Within HSE06 + spin-orbit coupling, negative charge carriers (e⁻) in orthorhombic BaZn₂B₂O₆ (P2₁2₁2₁) is found to have a Seebeck coefficient at 600 K (doping 1e+18 per cm³) of -487 μV/K, a Seebeck coefficient at 600 K (doping 1e+19 per cm³) of -292 μV/K and a Seebeck coefficient at 600 K (doping 1e+20 per cm³) of -120 μV/K. Positive charge carriers (holes) in monoclinic CdMgSe₂ (Cm) was studied in r2SCAN + spin-orbit coupling, where its Seebeck coefficient at 600 K (doping 1e+18 per cm³) equals 652 μV/K, its Seebeck coefficient at 600 K (doping 1e+19 per cm³) equals 455 μV/K, its Seebeck coefficient at 600 K (doping 1e+20 per cm³) equals 263 μV/K and its Seebeck coefficient at 600 K (doping 1e+21 per cm³) equals 104 μV/K. Within HSE06 + spin-orbit coupling, positive charge carriers (holes) in NiAs-type magnesium selenide is found to have a Seebeck coefficient at 600 K (doping 1e+18 per cm³) of 656 μV/K, a Seebeck coefficient at 600 K (doping 1e+19 per cm³) of 458 μV/K, a Seebeck coefficient at 600 K (doping 1e+20 per cm³) of 268 μV/K and a Seebeck coefficient at 600 K (doping 1e+21 per cm³) of 106 μV/K. Positive charge carriers (holes) in cubic IrSbTe (P2₁3) was studied in HSE06 + spin-orbit coupling, where its Seebeck coefficient at 600 K (doping 1e+18 per cm³) equals 665 μV/K, its Seebeck coefficient at 600 K (doping 1e+19 per cm³) equals 468 μV/K, its Seebeck coefficient at 600 K (doping 1e+20 per cm³) equals 276 μV/K and its Seebeck coefficient at 600 K (doping 1e+21 per cm³) equals 110 μV/K. Electrons in Sn2P2S6 (Pc) was studied in HSE06 + spin-orbit coupling, where its Seebeck coefficient at 600 K (doping 1e+18 per cm³) equals -609 μV/K, its Seebeck coefficient at 600 K (doping 1e+19 per cm³) equals -411 μV/K, its Seebeck coefficient at 600 K (doping 1e+20 per cm³) equals -216 μV/K and its Seebeck coefficient at 600 K (doping 1e+21 per cm³) equals -61 μV/K. Within r2SCAN + spin-orbit coupling, holes in LiAlSiO4·H2O (Pna21) (remark: The holes are so heavy that they may hop rather than move in bands, which the calculation assumes) is found to have a Seebeck coefficient at 600 K (doping 1e+18 per cm³) of 821 μV/K, a Seebeck coefficient at 600 K (doping 1e+19 per cm³) of 623 μV/K, a Seebeck coefficient at 600 K (doping 1e+20 per cm³) of 424 μV/K and a Seebeck coefficient at 600 K (doping 1e+21 per cm³) of 226 μV/K. Negative charge carriers (e⁻) in triclinic C₁₂H₁₀Br₄Hg₂N₄ (P1̄) was studied in r2SCAN + spin-orbit coupling, where its Seebeck coefficient at 600 K (doping 1e+18 per cm³) equals -719 μV/K, its Seebeck coefficient at 600 K (doping 1e+19 per cm³) equals -521 μV/K, its Seebeck coefficient at 600 K (doping 1e+20 per cm³) equals -322 μV/K and its Seebeck coefficient at 600 K (doping 1e+21 per cm³) equals -115 μV/K. Within HSE06 + spin-orbit coupling, holes in Rb3TlO3 (P21/c) (remark: The holes are so heavy that they may hop rather than move in bands, which the calculation assumes) is found to have a Seebeck coefficient at 600 K (doping 1e+18 per cm³) of 802 μV/K, a Seebeck coefficient at 600 K (doping 1e+19 per cm³) of 603 μV/K, a Seebeck coefficient at 600 K (doping 1e+20 per cm³) of 405 μV/K and a Seebeck coefficient at 600 K (doping 1e+21 per cm³) of 206 μV/K. Within HSE06 + spin-orbit coupling, positive charge carriers (holes) in monoclinic In₃ScY₂Te₆ (C2/m) is found to have a Seebeck coefficient at 600 K (doping 1e+18 per cm³) of 14 μV/K, a Seebeck coefficient at 600 K (doping 1e+19 per cm³) of 40 μV/K and a Seebeck coefficient at 600 K (doping 1e+20 per cm³) of 48 μV/K. Within HSE06 + spin-orbit coupling, positive charge carriers (holes) in orthorhombic NbS₈P₂ (Cmce) (remark: The holes are so heavy that they may hop rather than move in bands, which the calculation assumes) is found to have a Seebeck coefficient at 600 K (doping 1e+18 per cm³) of 712 μV/K, a Seebeck coefficient at 600 K (doping 1e+19 per cm³) of 513 μV/K, a Seebeck coefficient at 600 K (doping 1e+20 per cm³) of 313 μV/K and a Seebeck coefficient at 600 K (doping 1e+21 per cm³) of 91 μV/K. Electrons in Ba2YInSe5 (Cmc21) was studied in HSE06 + spin-orbit coupling, where its Seebeck coefficient at 600 K (doping 1e+18 per cm³) equals -426 μV/K, its Seebeck coefficient at 600 K (doping 1e+19 per cm³) equals -236 μV/K and its Seebeck coefficient at 600 K (doping 1e+20 per cm³) equals -97 μV/K. Within r2SCAN + spin-orbit coupling, negative charge carriers (e⁻) in tetragonal MoNaKO₂F₄ (P4/nmm) (remark: The electrons are so heavy that they may hop rather than move in bands, which the calculation assumes) is found to have a Seebeck coefficient at 600 K (doping 1e+18 per cm³) of -808 μV/K, a Seebeck coefficient at 600 K (doping 1e+19 per cm³) of -609 μV/K, a Seebeck coefficient at 600 K (doping 1e+20 per cm³) of -410 μV/K and a Seebeck coefficient at 600 K (doping 1e+21 per cm³) of -208 μV/K. Negative charge carriers (e⁻) in orthorhombic SnSO₄ (tin(II) sulfate) (Pnma) was studied in r2SCAN + spin-orbit coupling, where its Seebeck coefficient at 600 K (doping 1e+18 per cm³) equals -653 μV/K, its Seebeck coefficient at 600 K (doping 1e+19 per cm³) equals -455 μV/K, its Seebeck coefficient at 600 K (doping 1e+20 per cm³) equals -262 μV/K and its Seebeck coefficient at 600 K (doping 1e+21 per cm³) equals -108 μV/K. Negative charge carriers (e⁻) in tetragonal GaMg₂CuS₄ (I4̄2m) was studied in HSE06 + spin-orbit coupling, where its Seebeck coefficient at 600 K (doping 1e+18 per cm³) equals -404 μV/K, its Seebeck coefficient at 600 K (doping 1e+19 per cm³) equals -214 μV/K and its Seebeck coefficient at 600 K (doping 1e+20 per cm³) equals -73 μV/K. Within HSE06 + spin-orbit coupling, negative charge carriers (e⁻) in tetragonal Li₂CN₂ (dilithium cyanamide) (I4/mmm) is found to have a Seebeck coefficient at 600 K (doping 1e+18 per cm³) of -571 μV/K, a Seebeck coefficient at 600 K (doping 1e+19 per cm³) of -374 μV/K, a Seebeck coefficient at 600 K (doping 1e+20 per cm³) of -189 μV/K and a Seebeck coefficient at 600 K (doping 1e+21 per cm³) of -65 μV/K. Negative charge carriers (e⁻) in orthorhombic SrB₂O₄ (strontium metaborate) (Pbcn) was studied in HSE06 + spin-orbit coupling, where its Seebeck coefficient at 600 K (doping 1e+18 per cm³) equals -503 μV/K, its Seebeck coefficient at 600 K (doping 1e+19 per cm³) equals -307 μV/K and its Seebeck coefficient at 600 K (doping 1e+20 per cm³) equals -131 μV/K.